Calculated properties

HSE06 predicts that the neutral Cr vacancy (V$_{Cr}$) in Ta$_6$CrAlC$_4$ (tantalum chromium aluminum carbide) (P-6m2, hexagonal) (48-site supercell, all Δμ = 0 relative to the elemental phases) (remark: doubtful: it includes the strain energy of another functional's geometry) has a formation energy E$_f$ of -2.1 eV.

HSE06 gives the neutral O vacancy (V$_{O}$) (site 1 of 3) in Ba$_3$LaTi$_4$O$_{12}$ (barium lanthanum titanium oxide) (P4/mmm, tetragonal) (40-site supercell, all Δμ = 0 relative to the elemental phases) (remark: doubtful: it includes the strain energy of another functional's geometry) a formation energy E$_f$ of 6.1 eV.

PBEsol gives a neutral H interstitial defect (H$_{i}$) in V-Pd-Au compound VPd$_5$Au$_2$ (I4/mmm, tetragonal) (32-site supercell, all Δμ = 0 relative to the elemental phases) (remark: doubtful: it relaxed to a cell whose proportions differ from the given one's by over 8%) a formation energy E$_f$ of 0.0 eV.

PBEsol predicts that a neutral Sc-on-Hf antisite (Sc$_{Hf}$) (site 1 of 2) in ordered Sc$_{1.5}$In$_{0.5}$HfN$_3$ (Pm, monoclinic) (24-site supercell, all Δμ = 0 relative to the elemental phases) has a formation energy E$_f$ of -0.5 eV.

r2SCAN gives the neutral Ge vacancy (V$_{Ge}$) (site 1 of 3) in ordered Sn$_{0.5}$Ge$_{1.5}$C (P3m1, trigonal) (24-site supercell, all Δμ = 0 relative to the elemental phases) a formation energy E$_f$ of 0.7 eV.

HSE06 predicts that the neutral Te vacancy (V$_{Te}$) (site 3 of 5) in Mg$_2$Cd$_4$SeTe$_5$ (Pmm2, orthorhombic) (24-site supercell, all Δμ = 0 relative to the elemental phases) (remark: doubtful: it includes the strain energy of another functional's geometry) has a formation energy E$_f$ of 2.7 eV.

PET-OMat-S (machine-learned potential) gives a neutral Al interstitial in InAl4Sb5 (I-4m2) (30-atom cell, from the pure elements) a formation energy E$_f$ of 1.8 eV.

HSE06 gives neutral interstitial Mg (Mg$_{i}$) in Ba-Mg-Zn compound BaMg$_6$Zn$_4$ (P-6m2, hexagonal) (33-site supercell, all Δμ = 0 relative to the elemental phases) (remark: doubtful: it includes the strain energy of another functional's geometry) a formation energy E$_f$ of 1.9 eV.

PBEsol predicts that neutral interstitial Ru (Ru$_{i}$) in La-Ta-Ru compound LaTa$_2$Ru$_3$ (P4/mmm, tetragonal) (24-site supercell, all Δμ = 0 relative to the elemental phases) has a formation energy E$_f$ of 3.9 eV.

MACE-MPA-0 (machine-learned potential) predicts that the neutral Co vacancy (V$_{Co}$) (site 3 of 3) in Fe-Co-Ni compound FeCo$_5$Ni$_{12}$ (Cmmm, orthorhombic) (36-site supercell, all Δμ = 0 relative to the elemental phases) has a formation energy E$_f$ of 1.5 eV.

r²SCAN+D3(BJ)-ATM predicts that a neutral N vacancy (site 1 of 3) in HfZr5N6 (P-6m2) (48-atom cell, from the pure elements) has a formation energy E$_f$ of 3.8 eV.

HSE06 gives a neutral Ga-on-Sc antisite (Ga$_{Sc}$) in ScGaAlN$_3$ (scandium gallium aluminum nitride) (Cmc2$_1$, orthorhombic) (24-site supercell, all Δμ = 0 relative to the elemental phases) (remark: doubtful: it includes the strain energy of another functional's geometry) a formation energy E$_f$ of 2.7 eV.

SevenNet-l3i5 (machine-learned potential) predicts that a neutral Zn-on-Ni antisite (Zn$_{Ni}$) (4-fold site) in Y-Ni-Zn-Ga compound Y$_2$Ni$_3$ZnGa$_4$ (P-4m2, tetragonal) (30-site supercell, all Δμ = 0 relative to the elemental phases) has a formation energy E$_f$ of 0.2 eV.

PET-OMAD-S (machine-learned potential) gives a neutral Ag-on-Cu antisite (Ag$_{Cu}$) (12-fold site) in AgCu$_5$P (silver copper phosphide) (P4/mmm, tetragonal) (28-site supercell, all Δμ = 0 relative to the elemental phases) a formation energy E$_f$ of 0.2 eV.

MS-B86bl gives a neutral Pt-on-Pd antisite (Pt$_{Pd}$) in Fe-Pt-Pd compound Fe$_{12}$PtPd$_3$ (Im-3m, cubic) (32-site supercell, all Δμ = 0 relative to the elemental phases) (remark: doubtful: it includes the strain energy of another functional's geometry) a formation energy E$_f$ of -0.6 eV.

rVV10 predicts that a neutral hafnium-site vacancy (V(Hf)) in trigonal HfTiSnS₆ (P3m1) (36-atom supercell, referenced to the pure elements) (remark: doubtful) has a formation energy E$_f$ of 8.4 eV.

HSE06 predicts that the neutral Sb vacancy (Vac$_{Sb}$) (6-fold site) in KV$_3$Sb$_5$ (potassium vanadium antimonide) (P6/mmm, hexagonal) (27-site supercell, all Δμ = 0 relative to the elemental phases) (remark: doubtful: it includes the strain energy of another functional's geometry) has a formation energy E$_f$ of 3.0 eV.

PBEsol gives a neutral C interstitial in MnHfAs2 (P-3m1) (32-atom cell, from the pure elements) a formation energy E$_f$ of 2.3 eV.

PET-OMat-S (machine-learned potential) gives a neutral H interstitial defect (H$_{i}$) in Ti-Co-Ga compound Ti$_6$CoGa$_2$ (P-62m, hexagonal) (27-site supercell, all Δμ = 0 relative to the elemental phases) a formation energy E$_f$ of -0.6 eV.

MACE-MPA-0 (machine-learned potential) predicts that the neutral W vacancy (V$_{W}$) in Zr$_3$WN$_6$ (zirconium tungsten nitride) (Cmc2$_1$, orthorhombic) (40-site supercell, all Δμ = 0 relative to the elemental phases) has a formation energy E$_f$ of 3.9 eV.

optB88-vdW gives the neutral S vacancy (V$_{S}$) (site 4 of 4) in Pb$_3$SnS$_4$ (lead tin sulfide) (Pm, monoclinic) (32-site supercell, all Δμ = 0 relative to the elemental phases) (remark: doubtful: it includes the strain energy of another functional's geometry) a formation energy E$_f$ of 2.3 eV.

r2SCAN predicts that the neutral Zn vacancy (V$_{Zn}$) (next to 6 Cu, 2 Pd and 4 Zn) in Pd-Cu-Zn compound PdCu$_5$Zn$_6$ (Cmmm, orthorhombic) (36-site supercell, all Δμ = 0 relative to the elemental phases) has a formation energy E$_f$ of 1.2 eV.

r²SCAN+D3(BJ)-ATM predicts that a neutral As vacancy (site 2 of 3) in InGa4As5 (I-4m2) (30-atom cell, from the pure elements) (remark: doubtful: it includes the strain energy of another functional's geometry) has a formation energy E$_f$ of 3.7 eV.

r²SCAN-L predicts that a neutral Se-on-Te antisite (Se$_{Te}$) (site 1 of 2) in ordered NbS$_{0.5}$Se$_{0.5}$Te (P3m1, trigonal) (24-site supercell, all Δμ = 0 relative to the elemental phases) (remark: doubtful: it includes the strain energy of another functional's geometry) has a formation energy E$_f$ of -0.9 eV.

HSE06 predicts that the neutral W vacancy (Vac$_{W}$) (site 3 of 3) in VWN$_2$ (vanadium tungsten nitride) (P3m1, trigonal) (48-site supercell, all Δμ = 0 relative to the elemental phases) (remark: doubtful: it includes the strain energy of another functional's geometry) has a formation energy E$_f$ of -1.6 eV.

LDA predicts that a neutral Ge-on-Ru antisite (Ge$_{Ru}$) in RuCo$_3$Ge$_3$Si (R3, rhombohedral) (32-site supercell, all Δμ = 0 relative to the elemental phases) (remark: doubtful: it includes the strain energy of another functional's geometry) has a formation energy E$_f$ of 2.9 eV.

PBEsol gives a neutral Ba vacancy in BaIrZnIn (R3m) (32-atom cell, from the pure elements) a formation energy E$_f$ of 2.8 eV.

PET-MAD-S 1.6 (machine-learned potential) gives a neutral Pt-on-Zn antisite (Pt$_{Zn}$) in Pt-Zn-Al compound PtZn$_2$Al (P6$_3$/mmc, hexagonal) (32-site supercell, all Δμ = 0 relative to the elemental phases) a formation energy E$_f$ of -0.6 eV.

r²SCAN+rVV10 gives a neutral Cu-on-Fe antisite (Cu$_{Fe}$) in FeCuO$_3$ (iron copper oxide) (R-3, rhombohedral) (40-site supercell, all Δμ = 0 relative to the elemental phases) (remark: not the ground state) a formation energy E$_f$ of 2.7 eV.

MS0 predicts that the neutral W vacancy (V$_{W}$) (next to 3 S and 3 Te) in ordered W$_{0.5}$Mo$_{0.5}$S$_{0.5}$Te$_{1.5}$ (P3m1, trigonal) (48-site supercell, all Δμ = 0 relative to the elemental phases) (remark: doubtful: it includes the strain energy of another functional's geometry) has a formation energy E$_f$ of 3.1 eV.

HSE06 gives a neutral Se vacancy in a sheet of Bi2S2Se (35-atom cell, from the pure elements) (remark: doubtful: it includes the strain energy of another functional's geometry) a formation energy E$_f$ of 2.1 eV.

MACE-MPA-0 (machine-learned potential) gives a neutral Al vacancy in Ti4AlGeC2 (P-6m2) (32-atom cell, from the pure elements) a formation energy E$_f$ of 2.4 eV.